Q: What does hybrid DFT (HSE06) give for Ba₃CaHf₂O₈ in P-3m1, no. 164 (remark: doubtful: two programs disagree under PBEsol)?
A: The calculated VBM–CBM gap is 5.2 eV.

Task: estimate the hybrid DFT (HSE06) result for MgCdZn2Te4 in I-4m2.
Answer: calculated VBM–CBM gap 0.0 eV

Task: estimate the hybrid DFT (HSE06) result for InB₆As₃Sb₄ in R3m, no. 160.
Answer: calculated VBM–CBM gap 0.0 eV

Q: What does DFT (r2SCAN) give for FeCo₃Pt in P2₁/m, no. 11 (-0.75% biaxial strain in the (001) plane)?
A: The calculated VBM–CBM gap is 0.0 eV.

Q: What does DFT-LDA give for CaO₂ in I4/mmm, no. 139 (at 8 GPa)?
A: The calculated VBM–CBM gap is 2.6 eV.

Q: What does DFT-LDA give for C₁₀H₈N₆ in P2₁, no. 4 (at 1 GPa)?
A: The calculated VBM–CBM gap is 3.6 eV.

Q: What does optPBE-vdW give for Ti₆NbAl₅ in Cmmm, no. 65?
A: The calculated VBM–CBM gap is 0.0 eV.

Task: estimate the hybrid DFT (HSE06) result for SnCl₂F in I4/mmm, no. 139 (on the lattice of PbCl2F).
Answer: calculated VBM–CBM gap 2.7 eV